Calculated properties

| crystal | symmetry | case | theory | volume change [%] |
|---|---|---|---|---|
| C₂ZnN₂ | I4̄2d, no. 122 | at 8 gigapascals | HSE06+D3 | -36.44 |